DFT results

formula, space group, system, experiment, method, remark, result
BaCdBiCl, P4/nmm, -, -, HSE06, doubtful: it includes the strain energy of another functional's geometry, formation energy per atom -1.35 eV per atom
wurtzite CdTe, -, "[11-20], [1-100] shear strain component = +3.6%", "unstrained CdTe (zincblende, F-43m): hole mass 0.66 m_e", PBEsol, -, hole effective mass (harmonic mean over directions) 0.169 mₑ; E(ε) − E(0) 1.869 meV/atom; shear stress σ_s 0.488 GPa